Computed values

We ran r²SCAN+rVV10 on a film of TaN(11-20) [P-6m2] on BaO2H2(001) (remark: this method failed a lab check: work of separation) and found that its ideal work of separation is 1.88 J m-2. We ran r²SCAN+rVV10 on a film of Cu(100) on Cu3NbSe4(100) (remark: this method failed a lab check: work of separation) and found that its ideal work of separation is 0.993 J m-2.